{"compound": "added Cu atom in a-LaAlO3", "system": "charge: 0, configurational average over supercells", "method": "r2SCAN meta-GGA", "remark": "not checked against measurements; a learned potential made the glass; charge or spin leaves the guest in some cells", "diffusion barrier for 10 Å of travel starting at the global-minimum site [eV]": 1.52}